| Formula | Space group | System | Theory | Result |
|---|---|---|---|---|
| half-Heusler MgPtSb | - | - | r2SCAN | formation energy per atom -0.8 eV/atom |
| Co21Al2B6(111) slab | Fm-3m | - | r2SCAN | COOH adsorption energy (r2SCAN) -1.63 eV; HCOO adsorption energy (r2SCAN) -2.58 eV; r2SCAN adsorption energy difference (COOH minus HCOO) 0.951 eV |
| CaCu3Se3 | R-3 | - | r2SCAN+rVV10 | mass density 5.58 g/cc; energy relative to the most stable decomposition products 53 meV/atom; atomization energy per atom 3.99 eV/atom; DOS at EF 0.57 per eV per atom |
| Cu2InBSe4 | I-4 | - | r2SCAN+rVV10 | lowest formation energy of an AB + BA antisite defect pair 0.65 eV |
| Ta3WRu | Cmcm | (001) surface | r2SCAN | surface energy 3.0 J/m² |
| ordered Sc1.5In0.5N | P6_3/mmc | V_In^0 center, In-rich | r2SCAN | energy of formation 2.2 eV |
| otavite (CdCO3) | - | - | HSE06 | calculated direct gap Eg^dir 5.62 eV; calculated energy gap including spin-orbit interaction 4.74 eV |
| Ti3B3N | Cmcm | - | r2SCAN | formation energy per atom -1.3 eV/atom |